Simulation summary

Cu<sub>5</sub>Co<sub>2</sub>PtNi<sub>6</sub> (Cm, #8); DFT-PBEsol (remark: doubtful: the cell and its end members may not have kept one structure); enthalpy of mixing ΔH<sub>mix</sub> from the Cm end members Cu<sub>5</sub>Co<sub>3</sub>Ni<sub>6</sub> and Cu<sub>5</sub>Pt<sub>3</sub>Ni<sub>6</sub>: 12.83 meV atom⁻¹